amorphous Ta55Al25La13Si7 oxide
functional: r2SCAN
remark: a learned potential made the glass
static dielectric constant: 14.2

amorphous Hf55Si34Al11 oxynitride with 50% N
functional: r2SCAN
remark: a learned potential made the glass
static dielectric constant: 15.1